First-principles data

At the r²SCAN+rVV10//rev-vdW-DF2 level, the reaction Al(N(CH$_3$)$_2$)3* + CuCl* → Al(N(CH$_3$)$_2$)3Cl* + Cu* on Al/Cu-terminated η2-CuAl(001) (axes b < c < a) (remark: the same calculation in rev-vdW-DF2 missed its lab check) shows an activation energy relative to the separately adsorbed reactants of 1.22 eV.
According to ωB97M-V/C-PCM//B3LYP-D4, Si–O scission (cluster: Si(OSiH$_3$)(CH$_3$)$_2$-OSiH$_3$, model for: low-k OSG, etchant: aq. H$_2$F$_3$⁻) (microsolvated by 3 extra waters, 1 mol/L etchant, associative route) (remark: this method missed its lab check; the change with temperature is unreliable; a lower path may exist) has a log10 k (Eyring, per bond, k in s⁻¹, 80 °C, 1 M etchant) of -1.1.
At the RPBE level, In solute at the Ru(0001)∥bcc-Ta(110) CSL interface (0.76 nm² of interface per solute atom, supercell with 6:5 surface cells, rotation angle 19.5°, in-plane strains in Ta of 0.2% and -1.8%) (remark: the same calculation in r2SCAN missed its lab check; an idealized interface, with no sites tried inside the Ta; the conductor would break within itself first) shows an effect of solute on work of separation, per solute atom, Rice-Wang (positive = cohesion-enhancing, negative = embrittling), Ru-side fracture surface carrying the solute of -1.96 eV.
At the LAK on r²SCAN geometries level, ZnO:Ce (P6_3mc, N_Ce = 8.8×10²⁰ cm⁻³, substitutional on 2.08% of the Zn sublattice) (q = 0 dopants in a periodic supercell, undoped-host r2SCAN lattice parameters, site symmetry C$_s$, scalar-relativistic) (remark: the same calculation in HSE06 missed its lab check; another form is close in energy, and other methods may prefer it; the relaxation didn't fully converge) shows a Fermi energy referenced to the VBM of 2.518 eV, an upward shift of the absorption onset energy of 1.171 eV, a conduction-electron optical mass m$_{opt}$ of 0.458 mₑ and a bare free-carrier plasmon energy of 1.63 eV.